Q: What does rev-vdW-DF2 give for the Hf1 Pd2 Pt1(100) surface (space group I4/mmm) (4.0 Å thick film)?
A: The N(E) within ~0.2 eV of EF is 0.455 states/eV per atom.

Q: What does HSE06 give for a Zn_Mn center in Al1 La3 Mn1 S7 (space group P6_3) (1-in-4 replacement) (remark: not the ground state)?
A: The substitution energy E_sub is 0.9 eV.

Q: What does r²SCAN give for post-perovskite NaNiF3 (remark: not the ground state)?
A: The maximum spin magnetic moment on a single atom is 1.755 Bohr magnetons.
Experimentally, NaNiF3 (perovskite, Pnma) has an ordered moment of 2.2 μB (for Ni, neutron diffraction).

Task: estimate the MS-B86bl result for a Nb_Cr center in A15 Cr3Ir (1-in-24 replacement) (remark: doubtful: it includes the strain energy of another functional's geometry).
Answer: substitution energy E_sub -0.1 eV

Q: What does r²SCAN give for a (110)-oriented film of Mg1 Pd1 Rh1 Sc1 (thickness of about 11 Å, with substitution of the outermost Mg by Li)?
A: The electron work function is 3.9 eV.

Task: estimate the r²SCAN result for a Ni_Au center in Au4 Ca1 Cd2 (space group I4/mmm) (1-in-16 replacement).
Answer: substitution energy E_sub 1.0 eV

Task: estimate the r²SCAN+D3(BJ) result for a neutral V_Ti center in N1 Ti3 Zr1 (space group Pm-3m) (40-atom simulation cell, with respect to the elemental phases) (remark: doubtful).
Answer: E_form 3.6 eV

Q: What does r²SCAN+rVV10 give for a neutral V_Te center (site 6 of 6) in Be1 Hg2 Te3 (space group P3m1) (36-atom simulation cell, with respect to the elemental phases) (remark: doubtful: it includes the strain energy of another functional's geometry)?
A: The E_form is 1.0 eV.

Q: What does r²SCAN give for the (100) surface of SrPd2Ge2 (space group I4/mmm) (8.7 Å film)?
A: The electron work function is 3.8 eV.

Q: What does r²SCAN give for the Cr1 K1 S2(11-20) surface (space group P-3m1) (3.6 Å thick film)?
A: The average nearest-neighbor distance is 2.422 Å, the film thickness (nucleus to nucleus) is 2.853 Å and the shortest nearest-neighbor distance is 2.254 Å.

Q: What does PBEsol give for K1 O5 Ru1 Sr2 (space group Immm) (remark: not the ground state)?
A: The lowest ω_opt(Γ) (< 0 if imaginary) is 74.02 1/cm.

Task: estimate the r²SCAN result for a neutral Sr_Ba center (site 2 of 4) in Ba9 Ca2 Sr1 (space group P4/mmm) (24-atom host supercell).
Answer: average outward relaxation of the first-neighbor shell around the defect -0.032 Å and maximum host-atom displacement Δr_max 0.052 Å

Task: estimate the r²SCAN result for a N_O center (site 1 of 8) in Hf1 Nb2 O8 Ti1 (space group Pm) (1-in-16 replacement).
Answer: N(E) within ~0.4 eV of EF 0.213 states/eV per atom

Q: What does LDA give for Fe3 Ta1 V2 (space group P4/mmm)?
A: The N(E) within ~0.4 eV of EF is 1.052 states/eV per atom.

Task: estimate the HSE06 result for the (010) surface of PbCuF4 (space group C2/m) (5.7 Å film).
Answer: maximum spin magnetic moment on a single atom 0.796 Bohr magnetons

Task: estimate the BEEF-vdW result for the Ca1 Y8(110) surface (space group I4/mmm) (15.0 Å thick film).
Answer: N(E) within ~0.2 eV of EF 2.209 states/eV per atom